Calculated properties

ordered Ga₀.₅Al₀.₅N (space group P4/mmm), uniaxial [110] strain of -1.5% by PBE0@PBE → theoretical minimum direct band gap 4.220 eV
ScInAlN₃ (space group P3m1) by LDA (remark: without LO-TO splitting) → ω_max(Γ) 680 cm^-1